formula  system  theory  remark  activation energy of the defect's diffusivity at charge +2, 100 to 400 °C [eV]  log D0 (base 10, D0 in cm²/s) from the Arrhenius relation D = D0 exp(-Ea/kT), q = +2, 100 to 400 °C
V_O defect in amorphous InGaZnO4 with a low density of 4.75 g/cm³  simulation cell of 168 atoms, sample ID 5  DD-PBE0 + transition-state theory with r2SCAN prefactors  a learned potential made the glass; not checked against measurements; corrected for the glass's own relaxation  1.46  -1.6